Simulation summary

Calculations on COOH adsorbed on Mo(321) precovered with 1.2 C6H6 per nm² (1.67 nm² cell) with rev-vdW-DF2 yield a d_min(O–Mo), adsorbate O to surface Mo of 2.19 angstrom, a d_min(C–Mo), adsorbate C to surface Mo of 2.12 angstrom, a longest oxygen-carbon bond length in the adsorbate of 1.36 angstrom and an intra-adsorbate O–H bond length of 0.98 angstrom.